With PBE, we obtain for full-Heusler NbFe2Al (Fm-3m) (+0.75% (001) biaxial strain) an energy relative to the unstrained cell of 1.690 meV/atom and a mean in-plane stress, positive in tension of 3.151 GPa.

With r²SCAN, we obtain for monoclinic gallium aluminum antimonide (Ga2AlSb3) (Pm) (+2% strain along the [001] axis, no transverse cell relaxation) an energy relative to the unstrained cell of 3.772 meV/atom and a uniaxial stress, positive in tension of 2.100 GPa.

With PBEsol, we obtain for In2CTe (R3m) (+1% biaxial strain in the (0001) plane) an energy relative to the unstrained cell of 1.660 meV/atom and a mean in-plane stress, positive in tension of 1.333 GPa.

Calculations on Cd4SSeTe2 (P3m1) (+1.5% biaxial strain in the (0001) plane, other dimensions held) with MACE-MPA-0 (machine-learned potential) yield an energy relative to the unstrained cell of 3.848 meV/atom and a mean in-plane stress, positive in tension of 1.221 GPa.

With PBEsol, we obtain for inverse perovskite Ti3InN (ε_[110] = +2.25%, uniaxial) an energy relative to the unstrained cell of 1.252 meV/atom and a uniaxial stress, positive in tension of 2.072 GPa.

With GFN1-xTB (tight binding), we obtain for monoclinic Si5Ge2Sn3 (Cm) (+1% (001) biaxial strain) an energy relative to the unstrained cell of 1.531 meV/atom and a mean in-plane stress, positive in tension of 0.994 GPa.

Calculations on rhombohedral In5P2Sb3 (R3m) (-2.25% (11-20) biaxial strain) with PBEsol yield an energy relative to the unstrained cell of 9.188 meV/atom and a mean in-plane stress, positive in tension of -2.137 GPa.

With PBEsol, we obtain for BaAlSiH (P3m1) (-0.8% biaxial strain in the (0001) plane) an energy relative to the unstrained cell of 1.210 meV/atom and a mean in-plane stress, positive in tension of -1.207 GPa.

Calculations on wurtzite GaN (P63mc) (-1.2% uniaxial strain along [1-100]) with Stillinger-Weber (force field) yield an energy relative to the unstrained cell of 1.451 meV/atom and a uniaxial stress, positive in tension of -3.279 GPa.

With MS2, we obtain for monoclinic In3N2P (Cm) (sheared by +5.4% between the [001] and [010] axes) an energy relative to the unstrained cell of 5.399 meV/atom and a shear stress of 1.703 GPa.

Calculations on Ba2NdSbO6 (R-3) (-3.6% uniaxial strain along [0001], other dimensions held) with CHGNet 0.3.0 (machine-learned potential) yield an energy relative to the unstrained cell of 11.88 meV/atom and a uniaxial stress, positive in tension of -6.442 GPa.

Calculations on CoAl3 (Pm-3m) (+2.4% uniaxial strain along [111], other dimensions held) with EAM (force field) yield an energy relative to the unstrained cell of 3.503 meV/atom and a uniaxial stress, positive in tension of 3.123 GPa.

With PET-MAD-S 1.6 (machine-learned potential), we obtain for orthorhombic barium strontium tantalum oxide (BaSrTa2O6) (Amm2) (ε_[100] = +0.8%, uniaxial) an energy relative to the unstrained cell of 0.567 meV/atom and a uniaxial stress, positive in tension of 1.710 GPa.

With LDA, we obtain for rhombohedral Nb2S2TeSe (R3m) (-0.75% (0001) biaxial strain) (remark: doubtful: it includes the strain energy of another functional's geometry) an energy relative to the unstrained cell of 0.605 meV/atom.

Calculations on H2CdO2 (P-3m1) (-2.4% biaxial strain in the (0001) plane) with PET-OMAD-S+D3(BJ) (machine-learned potential) yield an energy relative to the unstrained cell of 4.868 meV/atom and a mean in-plane stress, positive in tension of -3.502 GPa.

Calculations on rhombohedral cadmium mercury sulfide (CdHg4S5) (R3m) (-1.6% (0001) biaxial strain) with PBEsol yield an energy relative to the unstrained cell of 3.859 meV/atom and a mean in-plane stress, positive in tension of -1.520 GPa.

With PBE, we obtain for orthorhombic In4Sb3Bi (Pmm2) (sheared by +1.5% between the [010] and [001] axes) an energy relative to the unstrained cell of 0.568 meV/atom and a shear stress of 0.324 GPa.

With r2SCAN+D3(BJ), we obtain for hexagonal AlB5N6 (P-62m) (ε_[1-100] = +3%, uniaxial) an energy relative to the unstrained cell of 17.33 meV/atom and a uniaxial stress, positive in tension of 19.47 GPa.

With PBEsol, we obtain for orthorhombic FePt2Mn intermetallic (Pmmm) (ε_[010] = -3%, uniaxial) (remark: doubtful) an energy relative to the unstrained cell of 7.626 meV/atom.

Calculations on a nanosheet of HfSeTe (+2.4% in-plane biaxial strain) with PET-OMAD-S (machine-learned potential) yield an energy relative to the unstrained cell of 8.518 meV/atom and a mean in-plane stress, positive in tension of 1.332 N/m.

With rigid-ion Morse (force field), we obtain for cubic BaSrZrSnO6 (F-43m) ((001) in-plane biaxial strain of +2.4%, no out-of-plane cell relaxation) an energy relative to the unstrained cell of 18.86 meV/atom and a mean in-plane stress, positive in tension of 8.290 GPa.

With MACE-MPA-0 (machine-learned potential), we obtain for rutile GeO2 (P42/mnm) (+0.75% biaxial strain in the (110) plane) an energy relative to the unstrained cell of 1.941 meV/atom and a mean in-plane stress, positive in tension of 4.201 GPa.

With PBEsol, we obtain for monoclinic thallous carbonate (C2/m) (+3% (010) biaxial strain) an energy relative to the unstrained cell of 3.170 meV/atom and a mean in-plane stress, positive in tension of 1.161 GPa.

With PBE, we obtain for NaLaZr2O6 (Pmma) (+2.4% biaxial strain in the (010) plane) an energy relative to the unstrained cell of 14.05 meV/atom and a mean in-plane stress, positive in tension of 6.687 GPa.